Within vdW-DF-cx, a neutral Mg monovacancy in CdI2-type magnesium chloride (27-atom cell, Cl-rich) (remark: doubtful: it includes the strain energy of another functional's geometry) is found to have an E_f of 1.32 eV.
A neutral S monovacancy in ordered ZnS0.5Se0.5 [R3m, rhombohedral] (28-atom cell, from the pure elements) was studied in DFT-PBE (remark: doubtful: it includes the strain energy of another functional's geometry), where its E_f equals 3.29 eV.
Within DFT-PBE, a neutral C vacancy (5-fold site) in rhombohedral Al4C3 [R-3m] (28-atom cell, C-rich) is found to have an E_f of 2.83 eV.
Within DFT-PBE, the neutral N self-interstitial in HfZrCN [R3m, rhombohedral] (28-atom cell, from the pure elements) is found to have an E_f of 2.53 eV.